Simulation summary

r²SCAN+rVV10+SOC predicts that Sn3MoHfSe10 (Cm, No. 8) has an electronic density of states near the Fermi level (within about 0.4 eV) of 0.299 states/eV per atom. r²SCAN+SOC gives Ta substituting for Cu in Cu3Sn (P63/mmc) (1 in 18) an electronic density of states near the Fermi level (within about 0.4 eV) of 0.315 states/eV per atom. PBEsol gives an As(Te) center in Y4GeBi2Te (P2/m, No. 10) (1-in-4 replacement) an electronic density of states near the Fermi level (within about 0.4 eV) of 0.256 states/eV per atom. r²SCAN+SOC predicts that a F(C) center in CV2 (P-3m1, No. 164) (1-in-9 replacement) has an electronic density of states near the Fermi level (within about 0.4 eV) of 0.617 states/eV per atom. r²SCAN gives RhTiP (P31m, No. 157) an electronic density of states near the Fermi level (within about 0.4 eV) of 0.612 states/eV per atom. PBEsol gives ordered Hf0.5Zr0.5Ta2 (F-43m, No. 216) an electronic density of states near the Fermi level (within about 0.4 eV) of 1.747 states/eV per atom. HSE12s gives ε-FeSi-type nickel monosilicide an electronic density of states near the Fermi level (within about 0.4 eV) of 0.241 states/eV per atom. HSE06 gives a Co(Ta)^{0} center (next to 12 Co, 2 Nb and 2 Ta) in Co8NbTa2Ti (Pmm2, No. 25) (supercell of 24 atoms) an electronic density of states near the Fermi level (within about 0.4 eV) of 0.522 states/eV per atom, a spin polarisation near the Fermi level of 17.74 %, a net magnetic moment of the simulation cell (spin only) of 33.16 μ_B and a maximum atom-resolved spin moment of 2.168 μ_B. HSE06 predicts that a Na(Si) center in fluorite-type cobalt disilicide (1-in-16 replacement) has an electronic density of states near the Fermi level (within about 0.4 eV) of 0.301 states/eV per atom. HSE06+D3(BJ) predicts that a P(S) center (site 2 of 3) in SnTaS3Se (P3m1, No. 156) (1-in-12 replacement) has an electronic density of states near the Fermi level (within about 0.4 eV) of 0.283 states/eV per atom. HSE06+D3(BJ) gives a V(Se)^{0} center (site 4 of 5) in ordered TiSnS0.5Se3.5 (P1, No. 1) (supercell of 36 atoms) an electronic density of states near the Fermi level (within about 0.4 eV) of 0.150 states/eV per atom. HSE06 gives a Pt(Co) center (14-fold site) in Al5Co2RhRu2 (P1, No. 1) (1-in-6 replacement) an electronic density of states near the Fermi level (within about 0.4 eV) of 0.178 states/eV per atom. r²SCAN predicts that NiCo4RhIr2 (P4/mmm, No. 123) has an electronic density of states near the Fermi level (within about 0.4 eV) of 0.929 states/eV per atom, a spin polarisation near the Fermi level of -47.93 % and a maximum atom-resolved spin moment of 2.167 μ_B. SCAN+rVV10 predicts that an O(i)^{0} center in Al4Rh3Ru (Pmmm, No. 47) (supercell of 32 atoms) has an electronic density of states near the Fermi level (within about 0.4 eV) of 0.248 states/eV per atom. r²SCAN gives a neutral Se-on-Sn antisite in Ag3SnSe3 (R-3) (28-atom cell) an electronic density of states near the Fermi level (within about 0.4 eV) of 0.246 states/eV per atom. r²SCAN predicts that a substitutional vanadium impurity at the Nb site in L10 IrNb (1-in-16 replacement) has an electronic density of states near the Fermi level (within about 0.4 eV) of 0.795 states/eV per atom. PBEsol+U gives Zr substituting for Sc in Sc2Co3Ga (R-3m) (1 in 8) an electronic density of states near the Fermi level (within about 0.4 eV) of 1.222 states/eV per atom. MS-B86bl predicts that a Pb(Nb) center in 1T-niobium ditelluride (P-3m1, No. 164) (11.1% Pb substitution) (remark: doubtful: the cells may differ in a second way, such as a distortion that only some of them made, so their differences needn't come from the stated change) has an electronic density of states near the Fermi level (within about 0.4 eV) of 0.486 states/eV per atom. r²SCAN predicts that a Mo(Al) center (next to 8 Al and 4 Ti) in r-Al2Ti (1-in-16 replacement) has an electronic density of states near the Fermi level (within about 0.4 eV) of 0.464 states/eV per atom. vdW-DF-cx gives Al4FeV3Mn8 (Pm-3m, No. 221) (remark: doubtful) an electronic density of states near the Fermi level (within about 0.4 eV) of 0.823 states/eV per atom, a spin polarisation near the Fermi level of -49.79 % and a maximum atom-resolved spin moment of 1.396 μ_B. vdW-DF2 predicts that Zn4CuMg5 (P4/mmm, No. 123) has an electronic density of states near the Fermi level (within about 0.4 eV) of 0.301 states/eV per atom. HSE06 predicts that a Bi(Sn) center (site 1 of 3) in Sn7Ir5 (I4mm, No. 107) (1-in-21 replacement) has an electronic density of states near the Fermi level (within about 0.4 eV) of 0.244 states/eV per atom. v2-sregTM gives a Si(Ru)^{0} center in RuSrSi3 (I4mm, No. 107) (supercell of 25 atoms) an electronic density of states near the Fermi level (within about 0.4 eV) of 0.393 states/eV per atom. r²SCAN predicts that PtCa2Ge3 (P6/mmm, No. 191) has an electronic density of states near the Fermi level (within about 0.4 eV) of 0.246 states/eV per atom. HSE06 gives Y3Pt4Ge4 (C2/m) an electronic density of states near the Fermi level (within about 0.4 eV) of 0.270 states/eV per atom. HSE06 predicts that Cu2Au3 (Fmmm, No. 69) has an electronic density of states near the Fermi level (within about 0.4 eV) of 0.229 states/eV per atom. LDA gives SnW3S4Se4 (Pm, No. 6) an electronic density of states near the Fermi level (within about 0.4 eV) of 0.229 states/eV per atom. HSE06 predicts that a Hg(Au) center in In4Au3 (I-43d, No. 220) (1-in-12 replacement) has an electronic density of states near the Fermi level (within about 0.4 eV) of 0.278 states/eV per atom. r²SCAN+SOC gives a Cd(Mg) center in Sn3Mg4Ca (P4/mmm, No. 123) (6.25% Cd substitution) an electronic density of states near the Fermi level (within about 0.4 eV) of 0.202 states/eV per atom. SOGGA11 predicts that Pb substituting for Ag in Ba5Ag2Sn (Fmmm) (1 in 8) has an electronic density of states near the Fermi level (within about 0.4 eV) of 0.911 states/eV per atom. PBEsol gives an Au(Fe) center in Pt4Fe (R-3m, No. 166) (1-in-7 replacement) an electronic density of states near the Fermi level (within about 0.4 eV) of 1.145 states/eV per atom, a spin polarisation near the Fermi level of -5.33 %, a net magnetic moment of the simulation cell (spin only) of 21.97 μ_B and a maximum atom-resolved spin moment of 2.985 μ_B. SCAN+rVV10 predicts that Pb substituting for Al (site 4 of 5) in La2AgAl7 (P4mm) (1 in 28) has an electronic density of states near the Fermi level (within about 0.4 eV) of 0.374 states/eV per atom.